BaLa9Ge2S8 [P4/nmm], pair: Ba La
functional: a learned potential
cost of the cheapest exchange of two atoms by a learned potential, in cells that it relaxed and DFT didn't: -0.49 eV
height of the lowest other order in the smallest cells, or in any if it lies clearly below the crystal, by a learned potential, in cells that it relaxed and DFT didn't: 0.0 meV per atom

AuAl15Ti8O40 [Pm]
functional: HSE
computed band gap with spin-orbit coupling: 3.22 eV
density: 4.06 g/cm³
energy above competing phases: 57 meV/atom

Ni2Nb3Si [Cmcm], (0 1 0) slab, non-spin-polarized
functional: r²SCAN
work function: 4.55 eV

OsTeSe [P213]
functional: r²SCAN
volume: 20.0 Å³ per atom